DFT results

Crystal & Case & Method & Remark & Core-level C 1s binding-energy shift (relative to C bonded to H, 2 C and Mg in gaseous MgCp2) [eV] & Initial-state part of the C 1s shift (relative to C bonded to H, 2 C and Mg in gaseous MgCp2) [eV] & Final-state (screening) part of the C 1s shift (relative to C bonded to H, 2 C and Mg in gaseous MgCp2) [eV] \\
\hline
dried a-SiO$_{2}$ slab with a free OH coverage of 1.4 nm⁻² and strained Si exposed at the surface & C atom (bonded to H and 2 C; C-C 1.37 to 1.44 Å) of intact adsorbed MgCp2, coverage 0.69 per nm² & r2SCAN ΔSCF on r2SCAN+rVV10 geometries & not checked against measurements; one small patch, and a learned potential made the glass; the surface is metastable, as it has a lower form; partly dissociated, with a bond stretched by over 18%; at best metastable, as a reacted form is lower & 1.31 & 2.05 & -0.74 \\